Formula, Case, Functional, Remark, ΔE_rxn (separated reactants → adsorbed products) [eV]
amorphous HfO₂ with 6.7 OH/nm², "reaction O-[C2H6ClSi]* + Hf(NMe2)4 → O-Hf(NMe2)3* + [C2H6ClSi]NMe2 (Hf(NMe2)4 = tetrakis(dimethylamido)hafnium) at a full inhibitor layer of dichlorodimethylsilane (bound by SiMe2Cl2 + H* → SiC2H6Cl* + HCl; 3.3 per nm²), lateral cell area: 1.19 nm²", HSE06-D3(BJ)//r²SCAN+rVV10, not checked against measurements; one patch of a glass that a learned potential made, 0.91